Task: estimate the RPBE//rev-vdW-DF2 result for the elementary step CH<sub>3</sub>CCHC* + * → CH<sub>2</sub>CCHC* + H* on θ-CuAl<sub>2</sub>(001) with Al termination (remark: not checked against measurements; the surface itself rearranges).
Answer: reaction energy with each species adsorbed separately 0.83 eV

Q: What does hybrid DFT (HSE06) give for the Ta site occupied by La in a stack of amorphous Ta<sub>2</sub>O<sub>5</sub> between two TiN(001) contacts with an extra 5.2 O per nm² (distance to the outermost electrode plane 10.3 Å, interface 1, in am-Ta<sub>2</sub>O<sub>5</sub>, coordination 7 O, sheet density 8.6×10¹³ cm⁻²) (remark: one site in one model)?
A: The defect charge state q at the Fermi level of the electrode is -2 e, the number of electrons donated to the metal gate by the defect, Bader partitioning is -0.52, the La–O bond length, the shortest bond of the La atom is 2.22 Å and the atoms-in-molecules (AIM) net charge on the lanthanum atom is 2.25 e.

Task: estimate the PBEsol ΔSCF on r2SCAN+rVV10 geometries result for a C atom (in C2H5S; bonded to 2 H, C and S) of reacted EtSH (split into C2H5S (on In) and H (on O)) on bixbyite In<sub>2</sub>O<sub>3</sub> exposing an adsorbate-free (111) plane (areal coverage of 0.56 per square nanometer) (remark: not checked against measurements; other products may be lower).
Answer: core-level C 1s binding-energy shift (relative to C bonded to 2 H, C and S in gaseous EtSH) -1.07 eV

Q: What does DFT (r2SCAN) give for a Ga atom (neighbours O at 1.81, 1.85, 1.89 and 1.91 Å; nearest metal In at 2.83 Å; 3.72 Å from the defect) at an O vacancy (charge +1; the missing O was bonded to 2 In and 1 Ga; nearest metals In at 1.8 Å, Ga at 2.0 Å, Zn at 3.0 Å, In at 3.1 Å and Ga at 3.4 Å) in amorphous InGaZnO4 of low density (4.75 g/cm³) (remark: not checked against measurements; a learned potential made the glass; this method's Ga and In couplings were 30 to 70% too small in two measured radicals; the isotropic part lacks core polarization; this form is never the stable one in HSE06)?
A: The ⁶⁹Ga isotropic HFC constant is -23.6 MHz, the principal value of A(⁶⁹Ga) with the smallest magnitude is -23.3 MHz, the intermediate-magnitude principal value of the ⁶⁹Ga hyperfine tensor is -23.6 MHz and the principal ⁶⁹Ga hyperfine coupling constant of largest magnitude is -24.1 MHz.

Q: What does ωB97M-V//PBE0-D3(BJ) give for the gas-phase reaction F2 → 2 F (remark: not checked against measurements)?
A: The molar enthalpy of reaction at 298 K is 150.1 kJ mol⁻¹.

Q: What does DFT (r2SCAN) give for interstitial Ca (Ca<sub>i</sub>) in diamond cubic silicon (Fd-3m, #227) (overall spin moment 0 μB when the defect charge is +2, 1 μB when it is +1) (remark: depends on the cell's size)?
A: The offset ΔQ of the potential energy curve minima for charge states +2 and +1 is 0.37 amu^½ Å and the maximum atomic displacement between charge states +2 and +1 is 0.02 Å.

Q: What does LC-ωPBE-D3(BJ)/SMD//B3LYP-D4 with no outer waters and a literature proton hydration energy give for the aqueous half-reaction [Cu(NCS)(H2O)5]⁺ + e⁻ ⇌ [Cu(NCS)(H2O)3] + 2 H2O (ligand, in any protonation state: thiocyanate) (remark: the same calculation in ωB97M-V/SMD missed its lab check; the method's mean absolute error on like measurements is 0.44 V)?
A: The standard reduction potential vs. SHE is 0.83 V.

Task: estimate the RPBE//r2SCAN+rVV10 result for the reaction Si* + TiF4(g) → [1 Ti in Si's place]* + SiF4(g) at a top Si atom (originally bonded to 4 O) on a-SiO<sub>2</sub> carrying 1.4 free OH nm⁻² (surface area of 1.45 nm² per cell) (remark: not checked against measurements; one patch of a glass that a learned potential made; the site is in a strained three-membered ring; the surface is metastable, as it has a lower form).
Answer: conversion energy ΔE<sub>conv</sub> -0.06 eV

Task: estimate the r2SCAN+rVV10 result for the reaction Ru(EtCp)2 → C14H17Ru* + H* (by C-H scission; Ru(EtCp)2 = bis(ethylcyclopentadienyl)ruthenium) at a full inhibitor layer of benzotriazole (bound by benzotriazole → C6H5N3*; 1.9 per nm²) on clean Ru(0001) (A = 1.57 nm² per cell) (remark: not checked against measurements).
Answer: transition-state level, with the zero of energy at the separated reactants -0.62 eV, barrier height measured from the adsorbed state 0.53 eV, increase in TS energy caused by the inhibitor, relative to the uninhibited surface, each at its best site 1.67 eV and reaction energy before product desorption, relative to the separated reactants -1.17 eV

Q: What does ωB97X-D3(BJ) give for gaseous SnH2F2⁺ (doublet, cation of: difluorodihydridotin)?
A: The H–Sn–H angle is 103 degrees.

Q: What does r2SCAN-D4//ωB97X-D3(BJ) give for the gas-phase dissociative electron attachment e⁻ + SnOCl2 → SnCl2⁻ + O (remark: not checked against measurements)?
A: The thermochemical reaction threshold ΔE(0 K) is 0.79 eV.

Task: estimate the ωB97M-V/C-PCM//B3LYP-D4 with no outer waters and a literature proton hydration energy result for C<sub>6</sub>H<sub>6</sub>O<sub>2</sub>(aq) ⇌ H⁺(aq) + C<sub>6</sub>H<sub>5</sub>O<sub>2</sub>⁻(aq) (ligand, in any protonation state: catecholate) (remark: the same calculation in ωB97M-V/SMD missed its lab check).
Answer: −log K<sub>a</sub> at 25 °C 13.2

Task: estimate the r2SCAN-D4//ωB97X-D3(BJ) result for the gas-phase reaction AlH(CH<sub>3</sub>)<sub>2</sub> + HCOOH → Al(HCOO)(CH<sub>3</sub>)<sub>2</sub> + H<sub>2</sub>.
Answer: enthalpy change from reactants to products at 298 K -208.7 kJ mol⁻¹

Task: estimate the DFT (r2SCAN) result for an O atom (bonded to 2 In and 2 Zn; 2.64 Å from the defect) at an O vacancy holding two H (charge 0; as two H on metals; the missing O was bonded to 3 In and 1 Zn; nearest metals Zn at 1.9 Å, In at 2.1 Å, In at 2.2 Å, In at 2.7 Å and Zn at 3.2 Å) in amorphous In-Zn oxide (In:Zn = 1:1) (remark: such values missed their lab check; a learned potential made the glass).
Answer: ¹⁷O QCC (C_Q) 1.99 MHz and quadrupolar asymmetry 0.31

Task: estimate the HSE06-D3(BJ)//r2SCAN+rVV10 result for the reaction O-H* + HfCp(OMe)3 → O-Hf(C5H5)(OMe)2* + MeOH (HfCp(OMe)3 = (cyclopentadienyl)trimethoxohafnium) on non-crystalline Ta<sub>2</sub>O<sub>5</sub> with 4.7 surface OH groups per square nanometer (A = 1.27 nm² per cell) (remark: r2SCAN+rVV10 missed its lab check on barriers; one patch of a glass that a learned potential made; the slab has a lower form).
Answer: transition-state level, with the zero of energy at the separated reactants -1.73 eV

Task: estimate the rev-vdW-DF2 result for CH<sub>4</sub>* on Co(0001).
Answer: d_C–H of the adsorbed species 1.10 Å

Task: estimate the HSE06 on r2SCAN geometries result for a Zn atom (neighbours O at 1.90, 1.90, 2.00 and 2.05 Å; nearest metal Zn at 2.54 Å; 3.83 Å from the defect) at interstitial H (charge 0; as H on metal; nearest metals Zn at 2.2 Å, In at 2.5 Å, In at 2.6 Å, In at 2.9 Å and Zn at 3.0 Å) in amorphous In-Zn oxide (In:Zn = 1:2) (remark: a learned potential made the glass; the structure isn't a minimum in HSE06; this form is never the stable one in HSE06).
Answer: s-projected atomic spin population (PAW sphere) 0.002 electrons, spin-up minus spin-down p occupancy of the atom's PAW sphere 0.003 electrons and atomic d spin population ρ<sub>d</sub> within the PAW radius 0.002 electrons

Q: What does DFT (r2SCAN) give for the I2 stacking fault on (0001) in a random hcp Ti0.5Zr0.5 alloy (without segregation) (remark: this method probably overstates the magnetism; rough)?
A: The expansion perpendicular to the fault plane is 0.05 Å.

Task: estimate the r2SCAN+rVV10//rev-vdW-DF2 result for SiH3OCH(CH2N(CH3)2)(CH3) adsorbed on Ni/Si-terminated NiSi(010) (axes b < a < c) (remark: the same calculation in rev-vdW-DF2 missed its lab check).
Answer: energy of adsorption (negative = exothermic) -2.01 eV and formation energy against CH<sub>4</sub>(g), NH<sub>3</sub>(g), H<sub>2</sub>O(g), SiH<sub>4</sub>(g) and H<sub>2</sub>(g) 2.35 eV

Q: What does DFT (r2SCAN) give for Hg<sub>3</sub>Ca<sub>5</sub> (I4/mcm, #140) (after r2SCAN structural relaxation)?
A: The v<sub>F</sub> (Fermi-surface average) is 3.97 ×10⁵ m/s.

Q: What does rev-vdW-DF2 give for RuCpEt(CO)2 adsorbed on W(110), with half a layer of O in threefold hollows (2×1) (molecularly adsorbed at 0.88 per nm²) (remark: not checked against measurements)?
A: The adsorption energy, defined as E(adsorbate/surface) − E(surface) − E(free adsorbate) is -1.19 eV.

Q: What does DD-PBE0 on HSE06 geometries give for interstitial C (C<sub>i</sub>) in wurtzite aluminum nitride (charge 0, spin 1, about Cs symmetry, nucleus: N with 4 Al at 1.88 to 1.92 Å, 2.9 Å from the atom with the most spin) (remark: the ground state is unsure)?
A: The isotropic part of the nitrogen-14 hyperfine tensor is 7.74 MHz, the dipolar hyperfine coupling T of ¹⁴N (A∥ = A<sub>iso</sub> + 2T) is 1.14 MHz, the quadrupolar coupling constant C<sub>Q</sub> for nitrogen-14 is 0.15 MHz and the site spin magnetisation (Voronoi-cell integration) is 0.046 electrons.

Task: estimate the optB86b-vdW on r2SCAN geometries result for interstitial Cu diffusion in hafnium diboride (HfB<sub>2</sub>) (P6/mmm, #191) (remark: not checked against measurements).
Answer: migration energy in the (001) plane 2.59 eV, E<sub>m</sub> (3D) 2.79 eV, true interstitial energy above the ground-state configuration on a host lattice site 2.22 eV and migration barrier for purely interstitial diffusion, without occupying a host lattice site 0.37 eV

Q: What does ωB97M-V//PBE0-D3(BJ) give for gaseous Pb(OMe)2?
A: The spin multiplicity of the ground state is 1.

Q: What does harmonic transition-state theory on r2SCAN+rVV10//rev-vdW-DF2 give for the reaction Cl2* → 2 Cl* on Si-terminated NbSi2(10-12) (remark: the same calculation in rev-vdW-DF2 missed its lab check on barriers; no saddle, as the path falls straight to the products; a reactant or product has no intact minimum)?
A: The log10 of the reverse reaction rate per site in s⁻¹ at unit coverages and 300 °C is -23.8.

Q: What does optB88-vdW//rev-vdW-DF2 give for the splitting of surface-bound PO into adsorbed oxygen and phosphorus atoms on Al/Ir-terminated IrAl(110) (remark: not checked against measurements)?
A: The reaction energy with each species adsorbed separately is -0.01 eV.

Q: What does ωB97X-D3(BJ) give for the gas-phase oxidative addition Rh(CH2CHCH2)(CO) + NH3 → RhH(CH2CHCH2)(NH2)(CO)?
A: The interatomic distance of the former N–H bond in the product is 2.65 Å, the product Mayer bond order for the broken nitrogen–hydrogen bond is 0.06, the length of the newly formed Rh–N bond in the product is 1.97 Å, the Mayer bond order of the new Rh-N bond in the product is 0.94, the length of the newly formed Rh–H bond in the product is 1.51 Å and the Mayer bond order of the new Rh-H bond in the product is 0.92.

Task: estimate the optB88-vdW//rev-vdW-DF2 result for the surface reaction SiF<sub>4</sub>_ads → SiF<sub>3</sub>_ads + F_ads on tetragonal MoSi<sub>2</sub>(110) terminated by both Mo and Si atoms (remark: the same calculation in rev-vdW-DF2 missed its lab check; DFT didn't follow the whole path).
Answer: activation energy from the adsorbed reactant 0.48 eV and E<sub>TS</sub> relative to the gas-phase reactant 0.13 eV

Task: estimate the DFT (r2SCAN) result for the asymmetric 43.2° grain boundary (5 -8 4)/(-10 -2 1) (Σ35) in fcc Rh.
Answer: largest interstitial site radius, center to nearest nucleus 2.11 Å

Q: What does DFT (PBEsol) give for wurtzite GaN with 50% Sc on the cation sublattice ((0001)-oriented film at +1% biaxial strain, single Ga<sub>24</sub>Sc<sub>24</sub>N<sub>48</sub> special quasirandom structure) (remark: not checked against measurements)?
A: The κ<sub>⊥</sub> (static, perpendicular to c, fixed strain) is 11.97 and the static dielectric constant parallel to c at constant strain, ε<sub>∥</sub>^S is 18.21.

Task: estimate the scalar-relativistic r2SCAN result for a single gas-phase pair of neutral N and Br atoms (spin-polarized (unrestricted), lowest state found).
Answer: 2M_S at R = 1.6 Å 2

Q: What does r2SCAN+rVV10 give for wurtzite GaN with 33.3% Y on the cation sublattice (zero external stress, random alloy modelled by one Ga<sub>32</sub>Y<sub>16</sub>N<sub>48</sub> SQS)?
A: The average Bader charge of Ga is 1.61 e, the average Bader charge of Y is 1.98 e and the average Bader charge of N is -1.73 e.